Pd(111) on top of BaSO4(100) | r2SCAN+rVV10 | spacing 2.16 Å
Cu(111) on top of ZnTiO3(0001) | r2SCAN+rVV10 (remark: this method failed a lab check: a work of adhesion's change between two substrates) | work of separation 1.05 J/m² | work of adhesion (at most twice the metal's surface energy) 1.05 J/m² | contact angle 116 degrees
β-Ga2O3(001)/Rh2Ge interface | r2SCAN with HSE06 band edges (remark: this method failed its lab check) | electron barrier 1.26 eV | hole barrier 2.93 eV
Fm-3m HoAs(100)/Pa-3 CoS2(100) junction | r2SCAN+rVV10 | work of separation 1.07 J/m² | shortest distance across 2.79 Å | contact potential -0.75 eV
Fd-3m C(110) on Fd-3m La2Hf2O7(110) | r2SCAN+rVV10 with HSE06 band edges | valence offset (film less substrate) 1.35 eV | conduction offset (film less substrate) 0.75 eV
GaP/Al0.375Ga0.625As0.0625P0.9375 heterostructure on a (001) GaP substrate | HSE06+SOC | electron barrier from the first layer into the second -0.223 eV | hole barrier from the first layer into the second 0.151 eV | theoretical first layer's gap 2.218 eV | theoretical second layer's gap 2.146 eV
Si/Si0.625Ge0.34375Sn0.03125 heterostructure on a (001) Si substrate | HSE06+SOC | electron barrier from the first layer into the second 0.101 eV | hole barrier from the first layer into the second -0.471 eV | theoretical first layer's gap 1.123 eV | theoretical second layer's gap 0.753 eV
Sn(100) on top of NbB(111) | r2SCAN+rVV10 | work of separation 2.38 J/m² | work of adhesion (at most twice the metal's surface energy) 1.19 J/m² | contact angle 0 degrees | spacing 2.23 Å
P-4m2 HgCdTe2(001) [zincblende (100)] on Fm-3m Mg2Ge(110) | r2SCAN+rVV10 with HSE06 band edges | valence offset (film less substrate) -0.83 eV | conduction offset (film less substrate) -0.82 eV
Si(110)/RhSi interface, with interfacial Mg | r2SCAN with HSE06 band edges (remark: this method failed its lab check) | electron barrier 0.56 eV | hole barrier 0.56 eV
Pm-3n Nb3Pt(110)/F-43m ZnS(110) junction | r2SCAN+rVV10 (remark: this method failed a lab check: work of separation) | work of separation 2.26 J/m²
I4/mmm Mn3Ga(001)/P-4m2 InGaP2(100) [zincblende (110)] junction | r2SCAN+rVV10 | shortest distance across 2.34 Å | interface dipole -0.51 eV
Pm-3m ZrRu(100)/I-42d CuAlTe2(001) junction | r2SCAN+rVV10 | shortest distance across 2.48 Å
P4/nmm NdSF(001)/Pbam PbZrO3(100) | r2SCAN+rVV10 with HSE06 band edges (remark: 4f levels left out) | valence offset (film less substrate) -0.76 eV | conduction offset (film less substrate) -2.24 eV
Mo3W/amorphous ZrO2 interface | r2SCAN with HSE06 band edges (remark: a learned potential made the glass; doubtful) | hole barrier 3.926 eV
I-42m Cu2CdGeTe4(001) on Fd-3m Ge(100) | r2SCAN+rVV10 with HSE06 band edges | valence offset (film less substrate) -0.32 eV | conduction offset (film less substrate) -0.47 eV
ZrS2 monolayer contacted by Cd(0001) | r2SCAN+rVV10 with HSE06 band edges (remark: this method failed a lab check: a barrier's change between two contacts, against spectra) | electron barrier 0.281 eV | hole barrier 1.705 eV
Si(001)/NiAl interface | r2SCAN | interface energy 1.10 J/m²
amorphous Lu0.8Al0.2O1.5 on GaN | dielectric-dependent PBE0 (remark: a learned potential made the glass) | theoretical insulator gap 5.730 eV
Ga0.75Al0.25Sb/In0.625Al0.375As0.8125Sb0.1875 heterostructure on a (001) GaSb substrate | HSE06+SOC | electron barrier from the first layer into the second -0.620 eV | hole barrier from the first layer into the second 0.451 eV | theoretical first layer's gap 0.880 eV | theoretical second layer's gap 0.711 eV
CoAl(110) on top of tetragonal zirconia-type ZrO2(101) | r2SCAN+rVV10 | spacing 1.50 Å
P-43m Cu3TaTe4(100) on Ibam Na3AgO2(110) | r2SCAN+rVV10 with HSE06 band edges | valence offset (film less substrate) -0.38 eV | conduction offset (film less substrate) -1.04 eV
Ni2Si on c-BN(001) | r2SCAN | interface energy 3.87 J/m²
Pbcm TlF(001)/Pnnm OsP2(001) junction | r2SCAN+rVV10 | work of separation 0.91 J/m² | shortest distance across 2.12 Å | interface dipole -1.20 eV